First-principles data

1. GeZr2SiO8 in Imm2: r2SCAN meta-GGA formation energy -2.88 eV per atom
2. CdI2-type rhodium ditelluride: PBE+D3(BJ) formation energy -0.41 eV per atom
3. NbTi3Si4 in Pmmm: DFT (PBEsol) formation energy -0.57 eV per atom
4. ordered Na$_{0.75}$Rb$_{0.25}$F in Cmmm, no. 65: DFT (PBE) formation energy -2.61 eV per atom
5. baddeleyite (zirconia): PW91 (remark: doubtful: it includes the strain energy of another functional's geometry) formation energy -3.45 eV per atom [experiment: formation enthalpy -1080 kJ/mol, or -3.73 eV/atom (monoclinic, 298 K)]
6. CsTlBr$_2$ in P$\bar{3}$m1, no. 164: DFT (PBEsol) formation energy -1.37 eV per atom
7. SiGe in P63/mmc: DFT (PBEsol) formation energy 0.28 eV per atom
8. ordered AgTa$_{0.5}$Nb$_{0.5}$O$_3$ in R3, no. 146: DFT-LDA (remark: doubtful: it includes the strain energy of another functional's geometry) formation energy -2.17 eV per atom
9. GeAs2S2Te2 in R3m: DFT-LDA (remark: doubtful: it includes the strain energy of another functional's geometry) formation energy -0.03 eV per atom
10. MnFe2Pd4Ni5 in Pmm2: SevenNet-l3i5 (machine-learned potential) formation energy -0.07 eV per atom
11. Ti11VO24 in Pmm2: DFT (PBE) formation energy -2.93 eV per atom
12. KLaInTaO$_6$ in P4mm, no. 99: r²SCAN+rVV10 (remark: doubtful: it includes the strain energy of another functional's geometry) formation energy -2.89 eV per atom